Simulation summary

r2SCAN predicts that Cd5S4Se [R3m] (remark: doubtful: it includes the strain energy of another functional's geometry) has an energy of formation of -0.78 eV per atom.
PBEsol gives trigonal BaAlSiH [P3m1, No. 156] (under biaxial strain of -0.8% in the (0001) plane) a lowest optical phonon at the zone centre (negative if imaginary) of 145.8 cm⁻¹.
LDA predicts that orthorhombic ordered PbGe₀.₇₅Sn₀.₂₅ [Pmm2, No. 25] (remark: doubtful) has a lattice constant c of 13.21 Å.
PBEsol predicts that B2 NbRu [Pm3̄m, No. 221] has a density of states within about 0.2 eV of the Fermi level of 1.540 states/eV per atom and a mean Fermi velocity of 3.287 10⁵ m/s.
vdW-DF-C09 predicts that tetragonal NaLaVO₄ [I4mm, No. 107] (shear strain of +5.4% between the [001] and [100] directions) has a density of states within about 0.2 eV of the Fermi level of 0.494 states/eV per atom, a spin polarisation near the Fermi level of 86.23 % and a largest spin moment on one atom of 0.660 μB.
PBE predicts that orthorhombic TiWO₅ [Pmc2₁, No. 26] (remark: doubtful) has a hole mass (harmonic mean over directions) of 3.918 m_e.
SCAN gives orthorhombic SnMoS₄ [Imma, No. 74] a density of states within about 0.4 eV of the Fermi level of 0.478 states/eV per atom.
PET-MAD-S 1.6+D3(BJ) (machine-learned potential) predicts that orthorhombic TiSiO₄ (titanium orthosilicate) [Cmmm, No. 65] (under biaxial strain of +1.5% in the (001) plane) has an energy relative to the unstrained cell of 5.620 meV/atom and a mean in-plane stress, positive in tension of 6.434 GPa.
PET-OMAD-S (machine-learned potential) predicts that rhombohedral ordered CdSe₀.₅Te₀.₅ [R3m, No. 160] has a bulk modulus of 44 GPa.
PET-MAD-S 1.6 (machine-learned potential) predicts that orthorhombic CaZnAsI [Pmm2, No. 25] has a volume of 34.8 Å³ per atom.
PBE gives tetragonal BaCaSn₂O₆ [P4/mmm, No. 123] (remark: without LO-TO splitting) a top optical phonon of 758 cm⁻¹.
PBE predicts that SnTiO3 [Imma] (remark: doubtful) has a mean electronic relative permittivity of 9.657 and a long-wavelength refractive index (mean over directions) of 3.107.